Simulation summary

Q: What does DFT (PBEsol) give for Sc2InAlO6 (R3)?
A: The mean electron effective mass is 0.50 m_e.

Task: estimate the DFT (LDA) result for SrNi₂As₂ (No. 139) ((001) plane strained biaxially by +2%).
Answer: density of states within about 0.2 eV of the Fermi level 0.565 states/eV per atom

Q: What does DFT (PBE) give for NbZrN2 (P-6m2)?
A: The volume is 11.4 Å³/atom.

Q: What does rSCAN give for HfTiSi₂O₈ (No. 119) (+2.4% equibiaxial strain in (001), other strain components zero)?
A: The calculated smallest direct gap is 2.672 eV.

Task: estimate the PBE0 result for NaCl (table salt) (No. 225) (in the unit cell of NaBr).
Answer: calculated band gap 6.63 eV
As measured, unstrained NaCl (Fm-3m) has a band gap of 8.8 eV (single crystal, approximate, from Wannier-Mott exciton series limit).

Task: estimate the SevenNet-0 (machine-learned potential) result for Ti3Co3Ge2Si (P-6) (+2% biaxial strain in the (0001) plane, other dimensions held).
Answer: energy relative to the unstrained cell 10.99 meV/atom and mean in-plane stress, positive in tension 6.222 GPa

Q: What does DFT (PBEsol) give for CoCuAl₂ (No. 123)?
A: The volume is 12.0 Å³/atom.

Task: estimate the mBJ result for 2H-zinc sulphide.
Answer: calculated band gap 3.88 eV
In experiments on it, the band gap is 3.91 eV (2H, 2 K, gap at Gamma).